Simulation summary

| Compound | Symmetry | System | Method | Remark | Substitution energy E_sub [eV] |
|---|---|---|---|---|---|
| silver indium sulfide | Fdd2 | Pb_Ag, under -1% of biaxial strain in the (110) plane, 1 in 8 | PBEsol | - | 0.94 |
| CdZn3O4 | P3m1 | P substituting for O (site 2 of 4), 1 in 16 | PBEsol | - | 4.45 |
| ScGeSbTe4 | R3m | In substituting for Ge, 1 in 4 | rev-vdW-DF2 | - | -0.41 |
| IrPt | Pmmn | Co_Pt, 1 in 16 | PET-OMat-S (machine-learned potential) | - | -0.17 |
| CNNbTi | R3m | Zr_Ti, 1 in 7 | PBE | - | 0.16 |
| C2HfSi | R3m | N_C (next to 1 Hf and 3 Si), 1 in 14 | SevenNet-l3i5 (machine-learned potential) | - | -1.73 |
| rutile TiO2 | P42/mnm | P substituting for O, 1 in 16 | MACE-MPA-0 (machine-learned potential) | - | 7.02 |
| GeSi | P21/m | S_Ge (next to 3 Ge and 1 Si), under +2% of biaxial strain in the (001) plane ({110} on the underlying cubic axes), 1 in 16 | PET-OMat-S (machine-learned potential) | - | 1.00 |
| Co4Ni3Si4V | Pm | Al_Ni (site 2 of 3), 1 in 6 | PW91 | doubtful: it includes the strain energy of another functional's geometry | 0.54 |
| InSb3Te6 | R3m | Cl_Te (site 2 of 6), 1 in 24 | LDA | doubtful: it includes the strain energy of another functional's geometry | -0.78 |
| GeN2OSi | P21 | Ga_Si, 1 in 6 | PBEsol | - | 4.27 |
| SSeTi | - | Cl_Se in a sheet, 1 in 12 | PET-OMat-S (machine-learned potential) | - | -1.17 |